DFT results

Within rev-vdW-DF2, an ordered monolayer of the phosphonic acid C12H27O3P (R-PO(OH)2 → RPO3H* + H*, R = dodecyl, H* on a surface anion) on bare anatase TiO2(101) (5.17 molecules per nm², 2 per cell) (remark: this kind of calculation missed its lab check; protons moved, so the layer isn't quite the equation's product) is found to have a monolayer thickness d between the uppermost atoms of the uncoated substrate and of the molecules, neglecting H of 16.8 Å.
An ordered monolayer of the thiol C10H5F17S (R-SH → RS* + H*, R = 1H,1H,2H,2H-perfluorodecyl, H* on a surface anion) on clean monoclinic HfO₂(1̄11) (3.44 molecules per nm², 3 per cell) was studied in rev-vdW-DF2 (remark: this kind of calculation missed its lab check; protons moved, so the layer isn't quite the equation's product), where its monolayer thickness d between the uppermost atoms of the uncoated substrate and of the molecules, neglecting H equals 12.8 Å.
An ordered monolayer of the alcohol C4H10O (R-OH → RO* + ½ H2, R = butyl) on clean Cu(111) (3.64 molecules per nm², 1 per cell) was studied in rev-vdW-DF2 (remark: this kind of calculation missed its lab check), where its monolayer thickness d between the uppermost atoms of the uncoated substrate and of the molecules, neglecting H equals 5.0 Å.
Within rev-vdW-DF2, an ordered monolayer of the amine C8H19N (R-NH2 → RNH2*, R = octyl) on clean monoclinic ZrO₂(1̄11) (2.25 molecules per nm², 1 per cell) (remark: this kind of calculation missed its lab check) is found to have a monolayer thickness d between the uppermost atoms of the uncoated substrate and of the molecules, neglecting H of 4.7 Å.
An ordered monolayer of the carboxylic acid C11H5F17O2 (R-COOH → RCOO* + ½ H2, R = 1H,1H,2H,2H-perfluorodecyl) on clean W(110) (3.54 molecules per nm², 1 per cell) was studied in rev-vdW-DF2 (remark: this kind of calculation missed its lab check; a carboxylate has bent over, and binds through its carbon too), where its monolayer thickness d between the uppermost atoms of the uncoated substrate and of the molecules, neglecting H equals 15.5 Å.
Within rev-vdW-DF2, an ordered monolayer of the thiol C8H18S (R-SH → RS* + H*, R = octyl, H* on a surface anion) on bare monoclinic WO3(001) (1.84 molecules per nm², 1 per cell) (remark: this kind of calculation missed its lab check; protons moved, so the layer isn't quite the equation's product) is found to have a monolayer thickness d between the uppermost atoms of the uncoated substrate and of the molecules, neglecting H of 3.8 Å.
An ordered monolayer of the carboxylic acid C5H10O2 (R-COOH → RCOO* + ½ H2, R = butyl) on clean Au(111) (4.58 molecules per nm², 1 per cell) was studied in rev-vdW-DF2 (remark: this kind of calculation missed its lab check; without the herringbone reconstruction), where its monolayer thickness d between the uppermost atoms of the uncoated substrate and of the molecules, neglecting H equals 7.1 Å.
An ordered monolayer of the phosphonic acid C8H19O3P (R-PO(OH)2 → RPO3H* + ½ H2, R = octyl) on clean Ag(111) (3.47 molecules per nm², 1 per cell) was studied in rev-vdW-DF2 (remark: this kind of calculation missed its lab check), where its monolayer thickness d between the uppermost atoms of the uncoated substrate and of the molecules, neglecting H equals 9.3 Å.
An ordered monolayer of the carboxylic acid C12H24O2 (R-COOH → RCOO* + ½ H2, R = undecyl) on clean Ru(0001) (3.97 molecules per nm², 1 per cell) was studied in rev-vdW-DF2 (remark: this kind of calculation missed its lab check), where its monolayer thickness d between the uppermost atoms of the uncoated substrate and of the molecules, neglecting H equals 12.8 Å.
Within rev-vdW-DF2, an ordered monolayer of the silanetriol C6H8O3Si (O-H* + R-Si(OH)3 → O-Si(OH)2R* + H2O, R = phenyl) on α-cristobalite SiO2(101) with 4.9 single silanols per nm² (4.9 molecules per nm², 2 per cell) (remark: this kind of calculation missed its lab check; the silanes aren't cross-linked; includes a rearrangement of the surface) is found to have a monolayer thickness d between the uppermost atoms of the uncoated substrate and of the molecules, neglecting H of 5.7 Å.
Within rev-vdW-DF2, an ordered monolayer of the alkyne C20H38 (R-C≡CH → RCC* + ½ H2, R = octadecyl) on bare Mo(110) (3.58 molecules per nm², 1 per cell) (remark: this kind of calculation missed its lab check) is found to have a monolayer thickness d between the uppermost atoms of the uncoated substrate and of the molecules, neglecting H of 16.7 Å.
An ordered monolayer of the phosphonic acid C12H27O3P (R-PO(OH)2 → RPO3H* + H*, R = dodecyl, H* on a surface anion) on bare α-Al₂O₃(0001) slab (2.56 molecules per nm², 1 per cell) was studied in rev-vdW-DF2 (remark: this kind of calculation missed its lab check; protons moved, so the layer isn't quite the equation's product; includes a rearrangement of the surface), where its monolayer thickness d between the uppermost atoms of the uncoated substrate and of the molecules, neglecting H equals 10.5 Å.
An ordered monolayer of the thiol C4H10S (R-SH → RS* + H*, R = butyl, H* on a surface anion) on bare rutile SnO2(110) (4.66 molecules per nm², 2 per cell) was studied in rev-vdW-DF2 (remark: this kind of calculation missed its lab check; sensitive to the slab's thickness; the slab's gap closes, so charge may pass between its sides), where its monolayer thickness d between the uppermost atoms of the uncoated substrate and of the molecules, neglecting H equals 5.8 Å.
Within rev-vdW-DF2, an ordered monolayer of the phosphonic acid C12H27O3P (R-PO(OH)2 → RPO3H* + H*, R = dodecyl, H* on a surface anion) on bare wurtzite ZnO(10-10) (3.98 molecules per nm², 2 per cell) (remark: this kind of calculation missed its lab check; a proton has passed between the heads, so the equation gives their average form) is found to have a monolayer thickness d between the uppermost atoms of the uncoated substrate and of the molecules, neglecting H of 14.0 Å.
An ordered monolayer of the phosphonic acid C12H27O3P (R-PO(OH)2 → RPO3H* + ½ H2, R = dodecyl) on bare Ta(110) (5.21 molecules per nm², 2 per cell) was studied in rev-vdW-DF2 (remark: this kind of calculation missed its lab check), where its monolayer thickness d between the uppermost atoms of the uncoated substrate and of the molecules, neglecting H equals 17.2 Å.